Calculated properties

| formula | space group | expt. | theory | shear modulus μ [GPa] | Young's modulus (Y) [GPa] | Poisson's ratio σ | density [g cm⁻³] | hydrostatic bulk modulus [GPa] | A^U |
|---|---|---|---|---|---|---|---|---|---|
| Zr5Mo intermetallic | C2/m | - | r2SCAN meta-GGA | 40.9 | 108 | 0.32 | 7.00 | 97.2 | 0.28 |
| BaCaMg2Rh intermetallic | P4/mmm | - | r2SCAN meta-GGA | 18.9 | 48.4 | 0.28 | 3.69 | 36.4 | 0.90 |
| iron rhodium silicide Fe3Rh4Si | I4/mmm | - | r2SCAN meta-GGA | 88.1 | 233 | 0.32 | 9.58 | 219 | 0.55 |
| strontium tin sulfide Sr2SnS4 | Cmmm | Sr2SnS4 (orthorhombic): density = 3.66 g/cm³ (calculated from larger X-ray cell) | r2SCAN+rVV10 | 25.9 | 64.9 | 0.26 | 3.49 | 44.0 | 0.38 |